Simulation summary

Compound & Symmetry & System & Method & Remark & Result \\
\hline
M-type LuTaO4 & C2/c & Fe substituting for Ta, 1 in 4 & r2SCAN+rVV10 & doubtful: it includes the strain energy of another functional's geometry & substitution energy 7.89 eV \\
monoclinic Sr5CaO6 & C2/m, #12 & (010) surface, 5.4 Å thick film & HSE06 & - & calculated band gap 2.07 eV \\